## CoSi₂ (cobalt disilicide) in No. 225, decohesion at a (111) layer of interstitial carbon atoms, fluorite-type structure, 2.05 C per nm² or 1 per 4 primitive cells of the plane, neutral cell, cut between atomic planes 1.53 Å apart, with Si outermost on both sides
RPBE on rescaled r2SCAN geometries results
remark: not checked against measurements
change in the work of rigid separation from the pure host value, per carbon atom: -0.35 eV
peak cohesive stress in unrelaxed cleavage, approximated by the stress at r2SCAN's peak-stress opening: 24.7 GPa
relative change in maximum cleavage stress with respect to the pristine crystal, estimated at the separation where the r²SCAN traction peaks: -1.9 %